Task: estimate the PET-OMAD-S (machine-learned potential) result for K2AgInCl6 [Fm-3m].
Answer: isotropic shear modulus μ (Hill approximation) 9.56 GPa, E_Hill 26.07 GPa, single-crystal elastic constant C11 52.93 GPa, single-crystal elastic constant C12 21.23 GPa, single-crystal elastic constant C44 6.73 GPa and VRH Poisson's ratio 0.363

Task: estimate the MACE-MPA-0 (machine-learned potential) result for Li2 Nb1 O6 Ta1 [Amm2].
Answer: isotropic shear modulus μ (Hill approximation) 16.62 GPa, E_Hill 45.86 GPa, VRH Poisson's ratio 0.380, isotropic aggregate V_P 4.446 km/s, transverse elastic wave velocity in the polycrystal 1.958 km/s and Θ_D (elastic) 268.6 K

Task: estimate the PET-OMat-S (machine-learned potential) result for ordered Mg0.2Zn0.8S [R3m].
Answer: isotropic shear modulus μ (Hill approximation) 30.07 GPa, E_Hill 78.33 GPa, single-crystal elastic constant C11 109.8 GPa, single-crystal elastic constant C12 49.09 GPa, single-crystal elastic constant C13 38.25 GPa and single-crystal elastic constant C33 124.6 GPa

Task: estimate the PET-OMAD-S (machine-learned potential) result for ordered PbSe0.75S0.25 [Pm-3m].
Answer: isotropic shear modulus μ (Hill approximation) 22.60 GPa, E_Hill 58.72 GPa, excess enthalpy over a mechanical mixture of Fm-3m PbSe and Fm-3m PbS 8.087 meV/atom, VRH Poisson's ratio 0.299, isotropic aggregate V_P 3.101 km/s and transverse elastic wave velocity in the polycrystal 1.660 km/s

Q: What does SevenNet-l3i5 (machine-learned potential) give for Cd2 Mn3 Te6 Zn1 [P312] (remark: not the ground state)?
A: The isotropic shear modulus μ (Hill approximation) is 7.02 GPa, the E_Hill is 20.03 GPa, the single-crystal elastic constant C11 is 60.59 GPa, the single-crystal elastic constant C12 is 48.65 GPa, the single-crystal elastic constant C13 is 33.53 GPa and the single-crystal elastic constant C33 is 60.97 GPa.

Q: What does PET-OMAD-S (machine-learned potential) give for Mo2WO9 [P-3m1]?
A: The isotropic shear modulus μ (Hill approximation) is 117.3 GPa, the E_Hill is 299.0 GPa and the maximum zone-centre vibrational frequency of the computational cell is 994.9 cm^-1.

Task: estimate the CHGNet 0.3.0 (machine-learned potential) result for PtAu [P4/mmm].
Answer: isotropic shear modulus μ (Hill approximation) 26.55 GPa, E_Hill 76.39 GPa, enthalpy of mixing ΔH_mix with respect to pure Fm-3m platinum and Fm-3m gold 35.27 meV/atom, VRH Poisson's ratio 0.439, isotropic aggregate V_P 3.550 km/s and transverse elastic wave velocity in the polycrystal 1.175 km/s

Q: What does GFN1-xTB (tight binding) give for ordered Ge0.1Si0.9 [R3m]?
A: The isotropic shear modulus μ (Hill approximation) is 45.39 GPa, the E_Hill is 115.2 GPa, the single-crystal elastic constant C11 is 150.7 GPa and the single-crystal elastic constant C12 is 53.46 GPa.

Q: What does MACE-MPA-0+D3(BJ) (machine-learned potential) give for Ga1 In1 O6 Sc2 [Cm]?
A: The isotropic shear modulus μ (Hill approximation) is 44.67 GPa, the E_Hill is 119.4 GPa, the maximum zone-centre vibrational frequency of the computational cell is 685.8 cm^-1, the VRH Poisson's ratio is 0.336, the isotropic aggregate V_P is 6.135 km/s and the transverse elastic wave velocity in the polycrystal is 3.047 km/s.

Q: What does MACE-MPA-0 (machine-learned potential) give for Cd4HfSnO8 [P2/m]?
A: The isotropic shear modulus μ (Hill approximation) is 43.48 GPa, the E_Hill is 117.5 GPa, the maximum zone-centre vibrational frequency of the computational cell is 617.7 cm^-1 and the excess enthalpy over a mechanical mixture of Pbam Cd2SnO4 and Pbam Cd2HfO4 is 6.956 meV/atom.

Task: estimate the MACE-MPA-0 (machine-learned potential) result for Ba1 Nb2 O6 [P-31m].
Answer: isotropic shear modulus μ (Hill approximation) 34.75 GPa, E_Hill 91.42 GPa, single-crystal elastic constant C11 182.4 GPa, single-crystal elastic constant C12 98.34 GPa, single-crystal elastic constant C13 39.40 GPa and single-crystal elastic constant C33 93.62 GPa

Task: estimate the SevenNet-0 (machine-learned potential) result for Ge1 Hf1 O8 Si2 [P-1].
Answer: isotropic shear modulus μ (Hill approximation) 130.9 GPa, E_Hill 330.6 GPa, maximum zone-centre vibrational frequency of the computational cell 836.8 cm^-1, excess enthalpy over a mechanical mixture of C2/m Si3GeO8 and C2/m Hf3GeO8 82.18 meV/atom, VRH Poisson's ratio 0.263 and isotropic aggregate V_P 8.018 km/s